DFT results

TaNbP2 (tantalum niobium phosphide) [Imm2], Imm2 order with 17% unlike pairs
functional: optB88-vdW
remark: doubtful: it includes the strain energy of another functional's geometry
E − E(Imm2 order, 33% unlike pairs): 0.331 meV atom⁻¹